Computed values

aqueous conversion of [AsCl3] (trigonal pyramidal, singlet) to [AsCl3(H2O)] (seesaw, singlet), balanced by liquid water by ωB97M-V/SMD//B3LYP-D4 with no outer waters (remark: not checked against measurements) → Gibbs energy change under standard-state conditions at 25 °C 11.1 kJ mol⁻¹
aqueous conversion of [Co(C2H3N4)(H2O)5]⁺ (octahedral, quartet, ligand bound by 1 ring N) to [Co(C2H4N4)(OH)(H2O)4]⁺ (octahedral, quartet, ligand bound by 1 ring N, protonated at ring N), balanced by liquid water; ligand, in any protonation state: 3-amino-1,2,4-triazole by LC-ωPBE-D3(BJ)/SMD//B3LYP-D4 with no outer waters (remark: not checked against measurements) → Gibbs energy change under standard-state conditions at 25 °C 3.7 kJ mol⁻¹
aqueous conversion of [In(C6H4O2)2(H2O)2]⁻ (octahedral, singlet, ligand bound by 4 phenolic O) to [In(C6H4O2)2(H2O)]⁻ (square pyramidal, singlet, ligand bound by 4 phenolic O), balanced by liquid water; ligand, in any protonation state: catecholate by LC-ωPBE-D3(BJ)/SMD//B3LYP-D4 with no outer waters (remark: not checked against measurements) → Gibbs energy change under standard-state conditions at 25 °C 4.6 kJ mol⁻¹
aqueous conversion of [Fe(C3H7NO2)(OH)(H2O)4]²⁺ (octahedral, sextet, ligand bound by 1 carboxyl O, protonated at amine N) to [Fe(C3H7NO2)(OH)(H2O)3]²⁺ (octahedral, sextet, ligand bound by 2 carboxyl O, protonated at amine N), balanced by liquid water; ligand, in any protonation state: L-alaninate by r2SCAN-D4/SMD//B3LYP-D4 with no outer waters (remark: not checked against measurements) → Gibbs energy change under standard-state conditions at 25 °C 8.7 kJ mol⁻¹
reaction [Cd(OH)(H2O)5]⁺ (octahedral, singlet) → [Cd(OH)(H2O)4]⁺ (trigonal bipyramidal, singlet) in water, balanced by liquid water by r2SCAN-D4/SMD//B3LYP-D4 with no outer waters (remark: not checked against measurements) → Gibbs energy change under standard-state conditions at 25 °C 3.5 kJ mol⁻¹
aqueous conversion of [Ta(C3H2O4)(C3H3O4)(OH)2(H2O)] (distorted octahedral, singlet, ligand bound by 3 carboxyl O, protonated at carboxyl O) to [Ta(C3H2O4)(C3H3O4)(OH)2] (octahedral, singlet, ligand bound by 4 carboxyl O, protonated at carboxyl O), balanced by liquid water; ligand, in any protonation state: malonate by ωB97M-V/SMD//B3LYP-D4 with no outer waters (remark: not checked against measurements) → Gibbs energy change under standard-state conditions at 25 °C -13.2 kJ mol⁻¹
aqueous conversion of [Ce(C3H3O4)(H2O)7]²⁺ (tricapped trigonal prismatic, doublet, ligand bound by 2 carboxyl O, protonated at carboxyl O) to [Ce(C3H3O4)(H2O)8]²⁺ (tricapped trigonal prismatic, doublet, ligand bound by 1 carboxyl O, protonated at carboxyl O), balanced by liquid water; ligand, in any protonation state: malonate by ωB97M-V/SMD//B3LYP-D4 with 12 explicit outer waters and a learned potential's vibrations (remark: not checked against measurements; unsure by about 10 kJ/mol) → Gibbs energy change under standard-state conditions at 25 °C 11.0 kJ mol⁻¹
aqueous conversion of [Ga(C3H7NO2)(OH)(H2O)4]²⁺ (octahedral, singlet, ligand bound by 1 carboxyl O, protonated at amine N) to [Ga(C3H7NO2)(OH)(H2O)3]²⁺ (octahedral, singlet, ligand bound by 2 carboxyl O, protonated at amine N), balanced by liquid water; ligand, in any protonation state: β-alaninate by ωB97M-V/SMD//B3LYP-D4 with no outer waters (remark: not checked against measurements) → Gibbs energy change under standard-state conditions at 25 °C 0.8 kJ mol⁻¹
aqueous conversion of [Al(C6H13NO4)(OH)(H2O)4]²⁺ (octahedral, singlet, ligand bound by 1 carboxyl O, protonated at alcohol O ×2 and amine N) to [Al(C6H12NO4)(H2O)3]²⁺ (octahedral, singlet, ligand bound by 1 alcohol OH, 1 amine N and 1 carboxyl O, protonated at alcohol O and coordinated alcohol O), balanced by liquid water; ligand, in any protonation state: bicinate by PBE0-D3(BJ)/SMD//B3LYP-D4 with no outer waters (remark: not checked against measurements) → Gibbs energy change under standard-state conditions at 25 °C -1.8 kJ mol⁻¹
aqueous conversion of [Fe(C6H6O7)(H2O)4]⁺ (octahedral, sextet, ligand bound by 1 alcohol O and 1 carboxyl O, protonated at carboxyl O ×2) to [Fe(C6H6O7)(H2O)3]⁺ (octahedral, sextet, ligand bound by 1 alcohol O and 2 carboxyl O, protonated at carboxyl O ×2), balanced by liquid water; ligand, in any protonation state: citrate by r2SCAN-D4/SMD//B3LYP-D4 with no outer waters (remark: not checked against measurements) → Gibbs energy change under standard-state conditions at 25 °C 2.8 kJ mol⁻¹
aqueous conversion of [WF6]⁻ (octahedral, doublet) to [WF6(H2O)]⁻ (pentagonal bipyramidal, doublet), balanced by liquid water by LC-ωPBE-D3(BJ)/SMD//B3LYP-D4 with no outer waters (remark: not checked against measurements) → Gibbs energy change under standard-state conditions at 25 °C 40.3 kJ mol⁻¹
aqueous conversion of [WOF2(OH)(H2O)2] (distorted octahedral, doublet) to [WOF2(OH)(H2O)] (trigonal bipyramidal, doublet), balanced by liquid water by LC-ωPBE-D3(BJ)/SMD//B3LYP-D4 with no outer waters (remark: not checked against measurements) → Gibbs energy change under standard-state conditions at 25 °C 4.8 kJ mol⁻¹
the aqueous conversion of [Cu(SO4)(H2O)5] (octahedral, doublet, ligand bound by 1 sulfuryl O) to [Cu(SO4)(H2O)4] (square pyramidal, doublet, ligand bound by 1 sulfuryl O), balanced by liquid water; ligand, in any protonation state: sulfate by r2SCAN-D4/SMD//B3LYP-D4 with no outer waters (remark: not checked against measurements) → Gibbs energy change under standard-state conditions at 25 °C -4.0 kJ mol⁻¹
aqueous conversion of [Ti(C4H5O4)(OH)3(H2O)] (distorted octahedral, singlet, ligand bound by 2 carboxyl O, protonated at carboxyl O) to [Ti(C4H5O4)(OH)3(H2O)2] (octahedral, singlet, ligand bound by 1 carboxyl O, protonated at carboxyl O), balanced by liquid water; ligand, in any protonation state: succinate by PBE0-D3(BJ)/SMD//B3LYP-D4 with no outer waters (remark: not checked against measurements) → Gibbs energy change under standard-state conditions at 25 °C 0.6 kJ mol⁻¹
the aqueous conversion of [ZnBr(H2O)5]⁺ (octahedral, singlet) to [ZnBr(H2O)4]⁺ (trigonal bipyramidal, singlet), balanced by liquid water by ωB97M-V/SMD//B3LYP-D4 with 12 explicit outer waters and a learned potential's vibrations (remark: not checked against measurements; unsure by about 10 kJ/mol) → Gibbs energy change under standard-state conditions at 25 °C 1.0 kJ mol⁻¹
aqueous conversion of [Sr(H2O)9]²⁺ (tricapped trigonal prismatic, singlet) to [Sr(H2O)8]²⁺ (square antiprismatic, singlet), balanced by liquid water by r2SCAN-D4/SMD//B3LYP-D4 with no outer waters (remark: not checked against measurements) → Gibbs energy change under standard-state conditions at 25 °C 2.9 kJ mol⁻¹
the aqueous conversion of [Cu(S2O3)(H2O)3]⁻ (roughly seesaw, singlet, ligand bound by 1 S) to [Cu(S2O3)(H2O)2]⁻ (T-shaped, singlet, ligand bound by 1 S), balanced by liquid water; ligand, in any protonation state: thiosulfate by LC-ωPBE-D3(BJ)/SMD//B3LYP-D4 with no outer waters (remark: not checked against measurements) → Gibbs energy change under standard-state conditions at 25 °C -7.2 kJ mol⁻¹
the aqueous conversion of [Fe(C3H4N2)(OH)(H2O)4]⁺ (octahedral, quintet, ligand bound by 1 ring N, protonated at ring N) to [Fe(C3H4N2)(OH)(H2O)3]⁺ (trigonal bipyramidal, quintet, ligand bound by 1 ring N, protonated at ring N), balanced by liquid water; ligand, in any protonation state: imidazole by ωB97M-V/SMD//B3LYP-D4 with no outer waters (remark: not checked against measurements) → Gibbs energy change under standard-state conditions at 25 °C -8.5 kJ mol⁻¹
aqueous conversion of [Bi(C5H7O2)(H2O)6]²⁺ (square antiprismatic, singlet, ligand bound by 2 carbonyl O) to [Bi(C5H7O2)(H2O)3]²⁺ (square pyramidal, singlet, ligand bound by 2 carbonyl O), balanced by liquid water; ligand, in any protonation state: acetylacetonate by r2SCAN-D4/SMD//B3LYP-D4 with no outer waters (remark: not checked against measurements) → Gibbs energy change under standard-state conditions at 25 °C 6.8 kJ mol⁻¹
aqueous conversion of [TiO(C2H3O2)(OH)3(H2O)]²⁻ (distorted octahedral, singlet, ligand bound by 1 carboxyl O) to [TiO(C2H3O2)(OH)3]²⁻ (square pyramidal, singlet, ligand bound by 1 carboxyl O), balanced by liquid water; ligand, in any protonation state: acetate by LC-ωPBE-D3(BJ)/SMD//B3LYP-D4 with no outer waters (remark: not checked against measurements) → Gibbs energy change under standard-state conditions at 25 °C -16.2 kJ mol⁻¹
aqueous conversion of [La(OH)4(H2O)]⁻ (distorted trigonal bipyramidal, singlet) to [La(OH)4]⁻ (tetrahedral, singlet), balanced by liquid water by ωB97M-V/SMD//B3LYP-D4 with no outer waters (remark: not checked against measurements) → Gibbs energy change under standard-state conditions at 25 °C 1.1 kJ mol⁻¹
aqueous conversion of [MoO3(C2H5O2)]⁻ (tetrahedral, singlet, ligand bound by 1 alcohol O, protonated at alcohol O) to [MoO2(C2H4O2)(OH)]⁻ (trigonal bipyramidal, singlet, ligand bound by 2 alcohol O), balanced by liquid water; ligand, in any protonation state: ethylene glycol by r2SCAN-D4/SMD//B3LYP-D4 with no outer waters (remark: not checked against measurements) → Gibbs energy change under standard-state conditions at 25 °C 2.0 kJ mol⁻¹
aqueous conversion of [Ni(SO4)(OH)(H2O)4]⁻ (octahedral, triplet, ligand bound by 1 sulfuryl O) to [Ni(SO4)(OH)(H2O)3]⁻ (square pyramidal, triplet, ligand bound by 1 sulfuryl O), balanced by liquid water; ligand, in any protonation state: sulfate by ωB97M-V/SMD//B3LYP-D4 with no outer waters (remark: not checked against measurements) → Gibbs energy change under standard-state conditions at 25 °C 7.1 kJ mol⁻¹
the aqueous conversion of [GaCl(OH)(H2O)4]⁺ (octahedral, singlet) to [GaCl(OH)(H2O)3]⁺ (trigonal bipyramidal, singlet), balanced by liquid water by ωB97M-V/SMD//B3LYP-D4 with 12 explicit outer waters and a learned potential's vibrations (remark: not checked against measurements; unsure by about 10 kJ/mol) → Gibbs energy change under standard-state conditions at 25 °C 5.0 kJ mol⁻¹
aqueous conversion of [RuF(OH)2(H2O)3]⁺ (octahedral, triplet) to [RuF(OH)2(H2O)3]⁺ (octahedral, singlet) by r2SCAN-D4/SMD//B3LYP-D4 with no outer waters (remark: not checked against measurements) → Gibbs energy change under standard-state conditions at 25 °C 26.4 kJ mol⁻¹
aqueous conversion of [Zn(H3SiO4)2(H2O)3] (trigonal bipyramidal, singlet, ligand bound by 2 O, protonated at O ×6) to [Zn(H3SiO4)2(H2O)4] (octahedral, singlet, ligand bound by 2 O, protonated at O ×6), balanced by liquid water; ligand, in any protonation state: silicate by r2SCAN-D4/SMD//B3LYP-D4 with no outer waters (remark: not checked against measurements) → Gibbs energy change under standard-state conditions at 25 °C 4.0 kJ mol⁻¹
aqueous conversion of [Cu(OH)(H2O)5]⁺ (octahedral, doublet) to [Cu(OH)(H2O)3]⁺ (square planar, doublet), balanced by liquid water by PBE0-D3(BJ)/SMD//B3LYP-D4 with no outer waters (remark: not checked against measurements) → Gibbs energy change under standard-state conditions at 25 °C 8.0 kJ mol⁻¹
aqueous conversion of [Ca(C3H2O4)(H2O)7] (square antiprismatic, singlet, ligand bound by 1 carboxyl O) to [Ca(C3H2O4)(H2O)6] (capped trigonal prismatic, singlet, ligand bound by 1 carboxyl O), balanced by liquid water; ligand, in any protonation state: malonate by PBE0-D3(BJ)/SMD//B3LYP-D4 with no outer waters (remark: not checked against measurements) → Gibbs energy change under standard-state conditions at 25 °C -4.2 kJ mol⁻¹
aqueous conversion of [BOF(OH)2]²⁻ (tetrahedral, singlet) to [BO2F]²⁻ (trigonal planar, singlet), balanced by liquid water by r2SCAN-D4/SMD//B3LYP-D4 with no outer waters (remark: not checked against measurements) → Gibbs energy change under standard-state conditions at 25 °C 2.6 kJ mol⁻¹
aqueous conversion of [Fe(HCO3)(OH)(H2O)4]⁺ (octahedral, sextet, ligand bound by 1 O, protonated at O) to [Fe(HCO3)(OH)(H2O)3]⁺ (octahedral, sextet, ligand bound by 2 O, protonated at O), balanced by liquid water; ligand, in any protonation state: carbonate by LC-ωPBE-D3(BJ)/SMD//B3LYP-D4 with no outer waters (remark: not checked against measurements) → Gibbs energy change under standard-state conditions at 25 °C 1.1 kJ mol⁻¹
aqueous conversion of [AlF4(H2O)2]⁻ (octahedral, singlet) to [AlF4]⁻ (tetrahedral, singlet), balanced by liquid water by ωB97M-V/SMD//B3LYP-D4 with no outer waters (remark: not checked against measurements) → Gibbs energy change under standard-state conditions at 25 °C -33.4 kJ mol⁻¹
aqueous conversion of [Ni(NH3)2(OH)(H2O)3]⁺ (octahedral, triplet) to [Ni(NH3)2(OH)(H2O)]⁺ (square planar, singlet), balanced by liquid water by PBE0-D3(BJ)/SMD//B3LYP-D4 with no outer waters (remark: not checked against measurements) → Gibbs energy change under standard-state conditions at 25 °C 46.2 kJ mol⁻¹